First-principles data

optB88-vdW run on indium oxychloride (InOCl), two-dimensional crystal, biaxially strained in plane by +1.2% finished: E_vac − E_CBM = 5.60 eV
AM05 run on ScGe2SbS5, two-dimensional crystal (remark: doubtful) finished: E_vac − E_CBM = 4.37 eV
PBE+D2 run on GeSb2SeTe3, sheet (remark: doubtful) finished: E_vac − E_CBM = 3.92 eV
GGA-PBE run on MoSTe, two-dimensional crystal, uniaxial Δa/a0 = +1%, with a the shortest lattice vector (remark: doubtful) finished: E_vac − E_CBM = 4.90 eV